First-principles data

| Compound | System | Functional | Ballistic conductance per unit area across the (001) plane [×10¹⁵ S/m²] | Ballistic conductance per unit area across the (110) plane [×10¹⁵ S/m²] | Ballistic conductance per unit area across the (111) plane [×10¹⁵ S/m²] |
|---|---|---|---|---|---|
| L12 ScRh₃ | r²SCAN geometry | DFT-HSE06 | 0.964 | 0.948 | 0.958 |